At the r2SCAN+rVV10 level, perovskite CaTiO3 with 2 Ca replaced by Na and 2 Ti by Ta in a supercell of 8 formula units (space group P1, single quasi-random configuration, relaxed stress-free cell, referred to pseudocubic axes a ≤ b ≤ c) (remark: this method missed its lab check; the perovskite cell's tilts and polarity may come from its cation order; the cell is polar, so this may be a frozen ferroelectric's response; its force constants are noisier than usual) shows a soft-mode frequency along a of 61 cm-1, a soft-mode frequency along b of 61 cm-1, a soft-mode frequency along c of 241 cm-1, a soft-mode share of the ionic permittivity along a of 0.22, a soft-mode share of the ionic permittivity along b of 0.70 and a soft-mode share of the ionic permittivity along c of 0.20.
At the DD-RSH-CAM + a hydrogenic model with r2SCAN's band mass level, the point defect La_Pb in galena (PbS) (remark: spin-orbit coupling matters here, and is left out; less sure for a partly filled d or f shell; this method missed its lab check) shows a transition level above valence band (+1/0) of 0.59 eV and a transition level below conduction band (+1/0) of 0.00 eV.